DFT-r2SCAN gives apatite-type Sr10(PO4)6S an elastic constant (C15) of 0.8 GPa.
DFT-r2SCAN gives Ir2TiIn [I4/mmm] a bulk modulus of 229 GPa.